First-principles data

HSE06 run on AlBNSb [#25] finished: K0 = 110 GPa